{"formula": "(1̄11) surface of monoclinic HfO₂, hydroxylated with 2.3 terminal and 2.3 bridging OH groups per nm², after exchange of OH for Cl at 3.1 per nm²", "case": "recoil ejection of HfCl2 from the surface, E_kick = 18.42 eV away from the surface along its normal, on HfCl₂ as a whole incl. bridging ligands, single run, 5 Hf-O and 3 Cl-Hf anchoring bonds, Hf 1.83 Å below the topmost atom, 1.31 nm² cell, 0 K, fragment tracked as kicked atoms with attached ligands, dissociated ones removed", "xc": "r2SCAN molecular dynamics", "retarding force on the leaving fragment at 14.8 fs [eV/Å]": 6.70, "retarding force on the leaving fragment at 29.8 fs [eV/Å]": 6.94, "retarding force on the leaving fragment at 46.3 fs [eV/Å]": 5.25, "retarding force on the leaving fragment at 65.8 fs [eV/Å]": 4.32, "retarding force on the leaving fragment at 88.3 fs [eV/Å]": 4.53, "retarding force on the leaving fragment at 116.8 fs [eV/Å]": 3.90}
{"formula": "monolayer of MoS2, then modified (S replaced by Cl: 2.9 per nm²)", "case": "recoil ejection of MoCl from the surface, kick along the outward normal to the group MoCl as a whole with ligands that it shared with its neighbours, which has 4 Mo-S, 1 Mo-Cl and 2 Cl-Mo bonds to the surface and whose Mo lies 1.90 Å below the highest atom, 1.40 nm² cell at 0 K, one trajectory after a recoil of 14.76 eV, the departing fragment being the kicked atoms with any ligands that hung on them, less any that have broken away", "xc": "r2SCAN molecular dynamics", "retarding force on the leaving fragment at 125.67 fs [eV/Å]": 1.51, "retarding force on the leaving fragment at 151.87 fs [eV/Å]": 1.34, "retarding force on the leaving fragment at 183.35 fs [eV/Å]": 1.48, "retarding force on the leaving fragment at 230.36 fs [eV/Å]": 1.48, "retarding force on the leaving fragment at 287.92 fs [eV/Å]": 1.52, "retarding force on the leaving fragment at 351.61 fs [eV/Å]": 1.23}